Computed values

With DFT (r2SCAN), we obtain for C_Si near the 4H-SiC(1-100)/SiO2 interface (5.8 Å into the amorphous SiO2 from interface 1, at a site bonded to 4 O) (remark: one site in one model; includes a wider rearrangement of the stack; not converged with the cell's size; its depth differs with its charge; the same calculation in HSE06 missed its lab check) a Hubbard U of the defect level, U_eff, with q = 0 as the middle charge state of 4.02 eV.